formula	symmetry	case	theory	remark	result
dangling bond of As3≡Ga• type near the In<sub>0.5</sub>Ga<sub>0.5</sub>As(110)/Al<sub>2</sub>O<sub>3</sub> interface	-	0.8 Å into the In0.5Ga0.5As from interface 2, the lower (110) face of In0.5Ga0.5As against Al2O3, total charge +1, reaction: Ga-H + H in a bond of the channel → bare Ga + H2	r2SCAN meta-GGA	one path at one site in one model; the bonds that change differ from those named; not checked against measurements	activation energy of the forward reaction 0.85 eV; reverse activation energy 1.12 eV; total-energy change from initial to final state -0.26 eV
amorphous oxide with a metal composition of In:Ga:Zn = 1:4:1	-	Ga atom (with a share of the trapped electrons; neighbours O at 1.96, 1.96 and 1.96 Å; nearest metal In at 2.67 Å; 1.53 Å from the defect) at an O vacancy with one H 2.0 Å away (charge -1; as H on metal; the missing O was bonded to 1 In and 2 Ga; the metals nearest to the vacant site are Ga at 1.5 Å, In at 1.6 Å, Ga at 2.3 Å, Ga at 3.3 Å and Zn at 3.6 Å)	HSE06 on r2SCAN geometries	such values missed their lab check; a learned potential made the glass; metals trap two of the electrons, and in HSE06 such forms are almost never as stable as charge +1	quadrupole interaction constant C_Q of the ⁷¹Ga nucleus -17.5 MHz; η (EFG) 0.32
tetragonal strontium titanium trioxide	-	Au atom occupying a Ti lattice site (Au<sub>Ti</sub>), μ<sub>tot</sub>(q = 0) = 1 μB, μ<sub>tot</sub>(q = -1) = 0 μB	HISS	one charge is never the lowest (negative U); depends on the cell's size; may include a distortion of the host itself	total mass-weighted distortion ΔQ (0/-1) 4.24 amu^½ Å; maximum atomic displacement between charge states 0 and -1 0.40 Å
rutile tin(IV) oxide	-	Zn atom occupying a Sn lattice site (Zn<sub>Sn</sub>), charge -1, spin 1/2, about Cs symmetry, nucleus: Sn with 6 O at 2.02 to 2.09 Å, 4.82 Å from the atom with the most spin, mean of 2 alike	DD-PBE0 on HSE06 geometries	the isotropic part lacks core polarization	Fermi contact term of the ¹¹⁹Sn hyperfine interaction 13.0 MHz; anisotropic part (A∥ − a)/2 of the ¹¹⁹Sn hyperfine interaction -0.86 MHz
hydroxylated (-111) surface of monoclinic HfO<sub>2</sub> with 2.3 terminal and 2.3 bridging OH groups per nm²	-	P atom (bonded to 3 Cl) of intact adsorbed PCl3, adsorption density 0.76 nm⁻²	r2SCAN+rVV10	at best metastable, as a reacted form is lower	smallest bonded P–Cl distance 2.07 Å; longest P–Cl bond 2.12 Å; height above the topmost non-hydrogen atom of the adsorbate-free surface 1.4 Å
zero-bias junction of w-Al<sub>0.67</sub>Sc<sub>0.33</sub>N(0001) with Ti-terminated TiN(111) on both sides	-	8 cation planes thick, ordered alloy with zigzag chains of the rarer cation, rock-salt TiN strained to fit the film, abrupt single-domain model, with Ru in place of the metal of the electrode's first plane at its top interface	PBEsol with a finer k-mesh on r2SCAN+rVV10 geometries	not checked against measurements; the electrode is strained by up to 5.6%; an electrode reconstructed	energy of the up-polarized state relative to the down-polarized state -2.00 J/m²
BeTe (beryllium telluride)	#216	cleavage along the (100) plane, stepped fracture surface, lateral cell size 5.66 Å by 5.66 Å	r2SCAN meta-GGA	not checked against measurements; the clean faces are a reconstruction, which may need heat to form; may depend on the slab's thickness	relaxed cleavage energy (sum over both faces, most stable structure found in r2SCAN) 1.509 J/m²
ordered Hf<sub>0.5</sub>Zr<sub>0.5</sub>O<sub>2</sub>	#7	Y–Ta complex (Y<sub>Zr</sub>–Ta<sub>Hf</sub>), chemically ordered alloy, most stable configuration at every charge state	r2SCAN meta-GGA	not checked against measurements	relaxation volume of the defect with charge 0 3.1 Å³; slope of the defect formation energy versus biaxial strain in the (001) plane (tensile positive) for charge state 0 -54 meV/%; strain coefficient of the formation energy for uniaxial stress along [100], tension positive, charge state q = 0 -16 meV/%
a bilayer of PtSSe (S-Pt-Se from the bottom) midway between AbC AcB and AbC BaC stacking	-	sites lettered from the bottom, anions in capitals	HSE06-D3(BJ) on r2SCAN+rVV10 geometries	not checked against measurements; sensitive to the layer spacing, which this method didn't relax	total energy minus that of the AbC AcB-stacked structure 33.94 meV per unit cell
a-Ga<sub>2</sub>O<sub>3</sub>	-	O atom (bonded to 3 Ga at 1.86 to 1.97 Å), defect-free quenched configuration #6	LAK on r2SCAN geometries	such values missed their lab check; a learned potential made the glass	oxygen-17 quadrupolar coupling C_Q 4.04 MHz
missing oxygen atom near the interface of o-HfO<sub>2</sub>(100) on a-SiO<sub>2</sub>	-	1.8 Å into the orthorhombic HfO2 from interface 1, total charge 0, reaction: the O vacancy + H2 → 2 H on its cations	r2SCAN meta-GGA	one path at one site in one model; an end point may not be fully relaxed; the path dips below its end; not checked against measurements	total-energy change from initial to final state -1.20 eV
Si0.5Ge0.5(100)-(2×1), with one Cl on each dimer atom	-	surface Cl atom (bonded to Mg of the adsorbate; 0.5 Å above the adsorbate-free surface's top heavy atom) beside reacted MgCp2 (turned into C10H10ClMg (with Cl from the slab, on Cl and Si)), coverage 0.82 per nm²	r2SCAN on r2SCAN+rVV10 geometries	one random arrangement of the alloy; other products may be lower	Q<sub>Bader</sub> of Cl (ground state) -0.80 e; Q<sub>Bader</sub> of Cl (final state, incl. core-hole charge) -0.03 e
ordered Sc<sub>0.125</sub>Al<sub>0.875</sub>N	#8	vanadium atom occupying a Sc lattice site, alloy with ordered site occupancies	HSE06 hybrid DFT	this method missed its lab check	most positive stable charge state 2 e; minimum stable charge state -1 e
3C-carborundum	#216	Si interstitial (Si<sub>i</sub>), μ<sub>tot</sub>(q = +4) = 0 μB, μ<sub>tot</sub>(q = +3) = 1 μB	HSE06 hybrid DFT	depends on the cell's size	transition level ε(4+/3+) measured from the VBM 1.44 eV; transition level ε(4+/3+) measured down from the CBM 0.79 eV
Si2CN4	Aea2	interstitial Fe, with chemical potentials relative to the elements of -0.31 eV for Fe	r2SCAN with HSE06 band edges	a lower state may be missing; the host itself is unstable; the chemical potentials are unsure; not checked against measurements	formation energy E<sub>f</sub> of the defect with charge +2 for a Fermi level at the top of the valence band -1.73 eV; formation energy E<sub>f</sub> of the defect with charge +1 for a Fermi level at the top of the valence band 0.15 eV; formation energy E<sub>f</sub> of the defect with charge 0 for a Fermi level at the top of the valence band 3.19 eV; formation energy E<sub>f</sub> of the defect with charge -1 for a Fermi level at the top of the valence band 6.81 eV; formation energy E<sub>f</sub> of the defect with charge -2 for a Fermi level at the top of the valence band 11.27 eV; defect formation enthalpy with the Fermi energy at midgap 3.04 eV
electron-induced ion-pair dissociation of gaseous GeF<sub>4</sub>(OH<sub>2</sub>) into H<sub>2</sub>O⁺ and GeF<sub>4</sub>⁻	-	-	CCSD(T)//ωB97X-D3(BJ)	not checked against measurements	reaction threshold energy from thermochemistry at 0 K 11.56 eV